When one impact of a neutral 5 eV O atom on restructured form of amorphous SiO2 with F (incident along the normal, on a line that passes 0.56 Å from F 1.4 Å below the top and 0.92 Å from Si 2.3 Å below the top, slab at 0 K) is calculated with RPBE on r²SCAN geometries (remark: not checked against measurements; one trajectory, not a mean; a learned potential made the glass), the net energy change after the O impact: relaxed slab with the O plus whatever left it at rest, minus pristine slab plus free O is -0.24 eV. We ran RPBE on r²SCAN geometries on one impact of a neutral 75 eV Ar atom on clean (111) surface of copper (incident along the normal, aimed at a point 0.1 Å from the highest Cu atom, on a line that passes 0.10 Å from Cu at the top and 1.36 Å from Cu 2.1 Å below the top, slab at 0 K) (remark: not checked against measurements; the pseudopotentials make the closest collision's repulsion too high; one trajectory, not a mean) and found that its post-impact energy of the relaxed slab and all species leaving it, kinetic energy excluded, with respect to the original slab and the isolated projectile is 1.35 eV. When one impact of a neutral 50 eV Ar atom on adsorbate-free monoclinic HfO2(-111) (incident at 30° from the normal, on a line that passes 0.55 Å from Hf 1.2 Å below the top and 1.68 Å from O 0.6 Å below the top, slab at 0 K) is calculated with PBEsol on r²SCAN geometries (remark: not checked against measurements; one trajectory, not a mean), the post-impact energy of the relaxed slab and all species leaving it, kinetic energy excluded, with respect to the original slab and the isolated projectile is 3.62 eV. When one impact of a neutral 25 eV Ar atom on Si(111), with one H on each top Si atom, after 5.2 exchanges per nm² of H for Cl (incident along the normal, aimed at a point 0.1 Å from the highest Si atom, on a line that passes 0.10 Å from H 1.5 Å above the top and 0.10 Å from Si at the top, slab at 0 K) is calculated with PBEsol on r²SCAN geometries (remark: not checked against measurements; one trajectory, not a mean), the post-impact energy of the relaxed slab and all species leaving it, kinetic energy excluded, with respect to the original slab and the isolated projectile is 7.96 eV. When one impact of a neutral 25 eV He atom on bare W(100) (incident along the normal, on a line that passes 1.81 Å from W at the top and 1.89 Å from W at the top, slab at 0 K) is calculated with DFT (r2SCAN) (remark: not checked against measurements; one trajectory, not a mean), the post-impact energy of the relaxed slab and all species leaving it, kinetic energy excluded, with respect to the original slab and the isolated projectile is 1.59 eV. We ran DFT (r2SCAN) on one impact of a neutral 25 eV Ar atom on adsorbate-free amorphous Al2O3 (incident along the normal, aimed at a point 0.1 Å from the middle of the widest gap between the top atoms, on a line that passes 0.60 Å from O 1.6 Å below the top and 1.78 Å from Al 1.7 Å below the top, slab at 0 K) (remark: not checked against measurements; one trajectory, not a mean; a learned potential made the glass; too near zero to tell its sign) and found that its post-impact energy of the relaxed slab and all species leaving it, kinetic energy excluded, with respect to the original slab and the isolated projectile is 0.39 eV. When one impact of a neutral 75 eV Ar atom on clean (110) surface of molybdenum (incident along the normal, aimed at a point 0.1 Å from the middle of the widest gap between the top atoms, on a line that passes 1.56 Å from Mo at the top and 1.72 Å from Mo at the top, slab at 0 K) is calculated with DFT (r2SCAN) (remark: not checked against measurements; an atom ended towards the impact's periodic image; a longer run might end differently; not converged with the k-mesh; one trajectory, not a mean), the post-impact energy of the relaxed slab and all species leaving it, kinetic energy excluded, with respect to the original slab and the isolated projectile is 2.97 eV. We ran RPBE on r²SCAN geometries on one impact of a neutral 25 eV Ar atom on clean (111) surface of aluminum (incident along the normal, aimed at a point 0.1 Å from the highest Al atom, on a line that passes 0.10 Å from Al at the top and 1.54 Å from Al 2.5 Å below the top, slab at 0 K) (remark: not checked against measurements; one trajectory, not a mean) and found that its post-impact energy of the relaxed slab and all species leaving it, kinetic energy excluded, with respect to the original slab and the isolated projectile is 2.21 eV.